Ir(111) with a quarter monolayer of O adsorbed at fcc hollows in a (2×2) pattern, surface Ir atom (bonded to O and 9 Ir, and to Cl of the adsorbate; 1.1 Å below the adsorbate-free surface's top heavy atom) beside intact adsorbed MoOCl4, at a coverage of 0.98/nm² by r2SCAN+rVV10 (remark: at best metastable, as a reacted form is lower) -> bond length Ir-O 2.05 Å, shortest bond length Ir-Ir 2.60 Å, longest bond length Ir-Ir 2.90 Å, bond length Ir-Cl (to the adsorbate) 2.41 Å
Cr at the Σ3 (112)[1-10] symmetric tilt grain boundary in fcc Rh, most stable site, one solute atom per 0.71 nm² by r2SCAN -> shortest Cr-Rh distance from the solute 2.64 Å, Bader charge of the Cr solute 1.02 e, Hirshfeld magnetic moment of the Cr solute 2.51 μB, Voronoi volume of the Cr solute 13.4 Å³
fluorinated (-111) facet of m-HfO<sub>2</sub> (θ_F = 18.3 nm⁻²), surface F atom (bonded to 2 Hf; 0.3 Å below the adsorbate-free surface's top heavy atom; one of 2 alike) beside intact adsorbed Si(OEt)4, at a coverage of 0.76/nm² by HSE06 ΔSCF on r2SCAN+rVV10 geometries (remark: its lab check passed, but had no case like this; the surface is metastable, as it has a lower form; a bond of the surface opens) -> core-level F 1s binding energy (from the vacuum level of the adsorbate-free surface, calibrated to one measured line) 692.64 eV
B3-type ZnO with Mn at 16.7% cation-site occupancy, zero pressure, one Zn<sub>40</sub>Mn<sub>8</sub>O<sub>48</sub> SQS by r2SCAN+rVV10 (remark: an electronic state is unsure) -> volume per cation site 23.83 Å³, net spin moment of the cell (from a start with parallel spins) 40 μB
argon solute at the Σ5 (310)[001] coincidence-site-lattice symmetric tilt boundary in bcc molybdenum, one segregated atom for every 0.78 nm² of boundary by r2SCAN (remark: not checked against measurements) -> free-surface segregation energy from a substitutional site in bulk Mo (negative if bound) (solute at its most stable site on either fracture surface) -8.62 eV
amorphous ternary oxide containing indium and gallium in a mole ratio of 1 to 5, O atom (bonded to 1 In and 2 Ga; 3.40 Å from the defect) at an O vacancy (charge 0; the missing O was bonded to 3 Ga; nearest metals Ga at 1.4 Å, Ga at 1.7 Å, Ga at 2.1 Å, Ga at 3.1 Å and Ga at 3.6 Å) by r2SCAN (remark: not checked against measurements; a learned potential made the glass; with the core hole its sign may differ) -> initial-state O 1s binding-energy shift (relative to its element's mean in the defect-free film) -0.14 eV, initial-state O 1s binding-energy shift (relative to the same atom without the defect) -0.21 eV
β-gallia (C2/m, monoclinic), pair made of a substitutional lithium impurity at the gallium site and a substitutional hafnium impurity at the gallium site, charge 0, spin 1/2, on the Ga site with 6 O at a mean 2.00 Å and the Ga site with 6 O at a mean 2.00 Å, about C1 symmetry, nucleus: Ga with 4 O at 1.81 to 1.90 Å, 1.9 Å from the atom with the most spin by r2SCAN on HSE06 geometries -> quadrupole coupling eQVzz/h of ⁶⁹Ga 20.7 MHz, net spin on the atom (in its Voronoi cell) -0.006 electrons
Si/graphene (single atom, free-standing sheet, C₆-ring vacancy with its 6 edge atoms replaced by O), sitting at the deepest site available to it by r2SCAN+rVV10 (remark: bonds of the sheet break open) -> distance from the sheet's mid-plane 1.19 Å, Bader charge of Si 1.52 e, magnetic moment in the PAW sphere of Si 0.00 μB, shortest distance from the guest Si to the sheet's O 1.65 Å, shortest distance from the guest Si to the sheet's C 1.88 Å, largest displacement of an atom of the sheet 1.93 Å